Formula  Space group  System  Functional  Remark  Result
zirconium sulfide (ZrS₂)  -  two-dimensional crystal, -0.75% uniaxial strain along the shortest lattice vector  WC  -  strain energy per atom 0.524 meV atom⁻¹; 2D uniaxial stress σ (positive in tension) -0.593 N/m
Pb2ZrSnO6  P4mm  -1.2% uniaxial strain along [001]  PET-OMAD-S (machine-learned potential)  -  strain energy per atom 1.131 meV atom⁻¹; tension-positive uniaxial stress -2.201 GPa
indium gallium phosphide (In₃GaP₄)  Cm  under biaxial strain of +1% in the (100) plane  PET-MAD-S 1.6 (machine-learned potential)  -  strain energy per atom 2.290 meV atom⁻¹; ⟨σ_∥⟩ (tension positive) 1.461 GPa
Pd₂S₂SeTe  Pc  ε = +3.6% along [001], all other strain components zero  DFT-PBEsol  doubtful: it relaxed to a cell whose proportions differ from the given one's by over 8%  strain energy per atom 1.389 meV atom⁻¹; tension-positive uniaxial stress 0.634 GPa
C₃N₃NbTi₅  P3m1  uniaxial [11̄00] strain of -3%  MACE-MPA-0 (machine-learned potential)  -  strain energy per atom 13.45 meV atom⁻¹; tension-positive uniaxial stress -14.43 GPa
γ′-AlNi₃  Pm3̄m  uniaxial [001] strain of +1.6%  MEAM (force field)  -  strain energy per atom 1.406 meV atom⁻¹; tension-positive uniaxial stress 2.499 GPa
barium tin titanium oxide (Ba₃SnTi₂O₉)  P4/mmm  uniaxial [001] strain of +0.8%  PET-OMat-S (machine-learned potential)  -  strain energy per atom 0.569 meV atom⁻¹; tension-positive uniaxial stress 1.665 GPa
Ge₃Si₅  Amm2  uniaxial [010] strain of -0.8%  Tersoff (force field)  -  strain energy per atom 0.595 meV atom⁻¹; tension-positive uniaxial stress -1.142 GPa
AlC₂Ta₃ MAX phase  -  under biaxial strain of -1% in the (0001) plane  PET-OMAD-S (machine-learned potential)  -  strain energy per atom 2.953 meV atom⁻¹; ⟨σ_∥⟩ (tension positive) -3.755 GPa
tin silicide (SnSi₂)  Imm2  shear strain of +1.12% between the [010] and [001] directions  MACE-MPA-0 (machine-learned potential)  -  strain energy per atom 0.378 meV atom⁻¹; shear stress 0.432 GPa
MnFe2Ni3  P2/m  +2% biaxial strain in the (001) plane  MEAM (force field)  -  strain energy per atom 8.075 meV atom⁻¹; ⟨σ_∥⟩ (tension positive) 5.361 GPa
MgZnO2  Cm  +4.5% uniaxial strain along [001]  DFT-r2SCAN  doubtful: it includes the strain energy of another functional's geometry  strain energy per atom 14.89 meV atom⁻¹